Simulation summary

Ca4O3F2 in C2/m, no. 12 by DFT (r2SCAN) => electric field gradient (EFG) Vzz at fluorine nuclei 0.61 ×10²¹ V/m², EFG asymmetry parameter η at the F site 0.27
Li3CrH6 in R-3c by DFT (r2SCAN) => electric field gradient (EFG) Vzz at lithium nuclei -0.109 ×10²¹ V/m², EFG asymmetry parameter η at the Li site 0.77, Li quadrupolar coupling magnitude 0.106 MHz, position of the highest-frequency peak in the lithium NQR spectrum 0.058 MHz, electric field gradient (EFG) Vzz at chromium nuclei 0.74 ×10²¹ V/m², EFG asymmetry parameter η at the Cr site 0.00
Ba6As3P in P2_1/c, no. 14 by r²SCAN+rVV10 => electric field gradient (EFG) Vzz at phosphorus nuclei 2.38 ×10²¹ V/m², EFG asymmetry parameter η at the P site 0.23
Co4InAs3 in Imm2, no. 44 by DFT (r2SCAN) => electric field gradient (EFG) Vzz at indium nuclei -6.67 ×10²¹ V/m², EFG asymmetry parameter η at the In site 0.47, In quadrupolar coupling magnitude 125 MHz, position of the highest-frequency peak in the indium NQR spectrum 20.4 MHz
C10H10ClN3O2S in Cc by r²SCAN+rVV10 => electric field gradient (EFG) Vzz at sulfur nuclei 2.33 ×10²¹ V/m², EFG asymmetry parameter η at the S site 0.82, S quadrupolar coupling magnitude 3.91 MHz, position of the highest-frequency peak in the sulfur NQR spectrum 2.16 MHz, electric field gradient (EFG) Vzz at chlorine nuclei 38.5 ×10²¹ V/m², EFG asymmetry parameter η at the Cl site 0.14
La2AgIn in P4/mmm, no. 123 by DFT (r2SCAN) => electric field gradient (EFG) Vzz at lanthanum nuclei -3.29 ×10²¹ V/m², EFG asymmetry parameter η at the La site 0.00, La quadrupolar coupling magnitude 16.4 MHz, position of the highest-frequency peak in the lanthanum NQR spectrum 3.51 MHz, electric field gradient (EFG) Vzz at silver nuclei 1.63 ×10²¹ V/m², EFG asymmetry parameter η at the Ag site 0.00
Fr2FeSe2 in Ibam by r²SCAN+rVV10 => electric field gradient (EFG) Vzz at francium nuclei -10.9 ×10²¹ V/m², EFG asymmetry parameter η at the Fr site 0.07, electric field gradient (EFG) Vzz at iron nuclei -0.54 ×10²¹ V/m², EFG asymmetry parameter η at the Fe site 0.67, electric field gradient (EFG) Vzz at selenium nuclei -5.38 ×10²¹ V/m², EFG asymmetry parameter η at the Se site 0.48
Sc3RhGa2AlSn2 in Amm2, no. 38 by DFT (r2SCAN) => electric field gradient (EFG) Vzz at aluminum nuclei -3.08 ×10²¹ V/m², EFG asymmetry parameter η at the Al site 0.11, Al quadrupolar coupling magnitude 10.9 MHz, position of the highest-frequency peak in the aluminum NQR spectrum 3.26 MHz, electric field gradient (EFG) Vzz at tin nuclei -12.2 ×10²¹ V/m², EFG asymmetry parameter η at the Sn site 0.38
SrCaGa2Si2 in P6_3/mmc, no. 194 by DFT (r2SCAN) => electric field gradient (EFG) Vzz at silicon nuclei -0.92 ×10²¹ V/m², EFG asymmetry parameter η at the Si site 0.00
CsCuAsO4 in C2/m by r²SCAN+U => electric field gradient (EFG) Vzz at cesium nuclei -3.63 ×10²¹ V/m², EFG asymmetry parameter η at the Cs site 0.04, Cs quadrupolar coupling magnitude 0.301 MHz, position of the highest-frequency peak in the cesium NQR spectrum 0.064 MHz, electric field gradient (EFG) Vzz at copper nuclei -8.58 ×10²¹ V/m², EFG asymmetry parameter η at the Cu site 0.38
Li2CaThCl8 in P-1 by r²SCAN+rVV10 => electric field gradient (EFG) Vzz at lithium nuclei 0.085 ×10²¹ V/m², EFG asymmetry parameter η at the Li site 0.24, Li quadrupolar coupling magnitude 0.082 MHz, position of the highest-frequency peak in the lithium NQR spectrum 0.041 MHz, electric field gradient (EFG) Vzz at calcium nuclei -2.73 ×10²¹ V/m², EFG asymmetry parameter η at the Ca site 0.72
TlScMo2O8 in P-3m1, no. 164 by DFT (r2SCAN) => electric field gradient (EFG) Vzz at thallium nuclei -10.6 ×10²¹ V/m², EFG asymmetry parameter η at the Tl site 0.00, electric field gradient (EFG) Vzz at scandium nuclei -0.89 ×10²¹ V/m², EFG asymmetry parameter η at the Sc site 0.00, Sc quadrupolar coupling magnitude 4.72 MHz, position of the highest-frequency peak in the scandium NQR spectrum 1.01 MHz
Pt5Zn4Ga in P4/mmm, no. 123 by DFT (r2SCAN) => electric field gradient (EFG) Vzz at gallium nuclei -4.23 ×10²¹ V/m², EFG asymmetry parameter η at the Ga site 0.00, Ga quadrupolar coupling magnitude 17.5 MHz, position of the highest-frequency peak in the gallium NQR spectrum 8.75 MHz
Ca2LaAgF8 in I4/mmm, no. 139 by DFT (r2SCAN) => electric field gradient (EFG) Vzz at lanthanum nuclei -8.98 ×10²¹ V/m², EFG asymmetry parameter η at the La site 0.00, La quadrupolar coupling magnitude 44.7 MHz, position of the highest-frequency peak in the lanthanum NQR spectrum 9.58 MHz, electric field gradient (EFG) Vzz at fluorine nuclei -0.22 ×10²¹ V/m², EFG asymmetry parameter η at the F site 0.91
C17H11LaO11 in P-1 by r²SCAN+rVV10 => electric field gradient (EFG) Vzz at lanthanum nuclei 8.71 ×10²¹ V/m², EFG asymmetry parameter η at the La site 0.74, La quadrupolar coupling magnitude 43.4 MHz, position of the highest-frequency peak in the lanthanum NQR spectrum 8.76 MHz
RbPt4O8 in R-3m, no. 166 by DFT (r2SCAN) => electric field gradient (EFG) Vzz at rubidium nuclei -3.36 ×10²¹ V/m², EFG asymmetry parameter η at the Rb site 0.00, Rb quadrupolar coupling magnitude 10.8 MHz, position of the highest-frequency peak in the rubidium NQR spectrum 5.42 MHz